First-principles data

crystal  symmetry  system  theory  remark  result
paramontroseite vanadium dioxide  Pnma  (001) in-plane biaxial strain of +2%  HISS  -  magnetization M 0.33 μB per atom
BaAg2TiF8  P2/m  -  PET-MAD-S 1.6 (machine-learned potential)  -  volume 15.8 Å3/atom
chlorine azide  Cmc2_1  -  vdW-DF3-opt2  -  formation energy 0.64 eV/atom
Ag5BrI4  I4/mmm  (110) in-plane biaxial strain of -1%  PBEsol  -  one-third of the trace of the high-frequency dielectric tensor 7.969; long-wavelength index of refraction (isotropic average) 2.823
MgTa2Sn  P4/mmm  -  PBEsol  without LO-TO splitting  ω_max(Γ) 306 cm-1
In2Ga2PAs3  R3m  -  PET-OMAD-S (machine-learned potential)  without LO-TO splitting  ω_max(Γ) 317 cm-1
CaY3Pt4Mg2  C2  -  r2SCAN  -  average DOS within approximately ±0.2 eV of the Fermi level 0.563 states/eV per atom
OsNi5  Cmmm  -  HSE06  without LO-TO splitting  ω_max(Γ) 276 cm-1